{"compound": "Co2Pt2Cu", "space_group": "Imm2, no. 44", "system": "(110) surface, 4.3 Å slab", "method": "r2SCAN", "E_vac − EF [eV]": 5.18}
{"compound": "SrPdCuGe2", "space_group": "I-4m2, no. 119", "system": "(100) surface, 6.5 Å slab", "method": "r²SCAN+SOC", "E_vac − EF [eV]": 3.71}
{"compound": "CaSn2", "space_group": "R-3m, no. 166", "system": "(11-20) surface, 11.1 Å slab", "method": "HSE06", "E_vac − EF [eV]": 3.94}
{"compound": "Ti2MoAl", "system": "(110) film, about 14 Å thick, with W for the outermost Ti", "method": "PBEsol", "E_vac − EF [eV]": 4.99}
{"compound": "InBiO4", "space_group": "Cmmm, no. 65", "system": "(100) surface, 10.2 Å slab", "method": "v2-sregTM", "E_vac − EF [eV]": 7.26}
{"compound": "WRh2Cu", "system": "thin (100)-oriented layer, approximately 8 Å in thickness, {110}-oriented in the parent tetragonal frame, cobalt in place of the outermost copper", "method": "BEEF-vdW", "E_vac − EF [eV]": 5.06}
{"compound": "Sc2CoSi2", "space_group": "C2/m, no. 12", "system": "(010) surface, 5.9 Å slab", "method": "LDA", "E_vac − EF [eV]": 3.82}
{"compound": "GdTe3", "system": "I dopant on a Te site (6-fold site) in a sheet, 1 of 24 replaced", "method": "HISS", "remark": "doubtful", "E_vac − EF [eV]": 5.11}
{"compound": "Ni2Sn3", "system": "thin (0001)-oriented layer, ca. 11 Å thick", "method": "HSE12", "E_vac − EF [eV]": 3.99}
{"compound": "ScPtAg", "space_group": "P4/nmm, no. 129", "system": "(100) surface, 8.7 Å slab", "method": "TM", "E_vac − EF [eV]": 3.86}
{"compound": "MgAu3Zn4", "space_group": "C2/m, no. 12", "system": "(010) surface, 7.3 Å slab", "method": "r2SCAN", "E_vac − EF [eV]": 4.02}
{"compound": "Hf3MoRu2", "space_group": "P4/mmm, no. 123", "system": "(110) surface, 9.1 Å slab", "method": "PBEsol", "E_vac − EF [eV]": 4.42}